DFT results

TaMoCo4Pt2 (Amm2), neutral Mo on the Ta site, 32-atom supercell, elemental reference states by r2SCAN+rVV10 (remark: doubtful: it includes the strain energy of another functional's geometry) → energy of formation 1.3 eV